{"compound": "YFeF6", "space_group": "Fm-3m", "system": "(001) surface, 8.2 Å film", "method": "HSE", "net magnetic moment μ [μB/atom]": 0.62}
{"compound": "MnIr₄", "space_group": "No. 87", "method": "GGA-PBEsol", "remark": "not the ground state", "net magnetic moment μ [μB/atom]": 0.37}
{"compound": "Mn3FeAl2B4", "space_group": "Cm", "method": "MVS", "net magnetic moment μ [μB/atom]": 0.72}
{"compound": "Co₈Si", "space_group": "No. 139", "method": "optPBE-vdW", "net magnetic moment μ [μB/atom]": 1.23}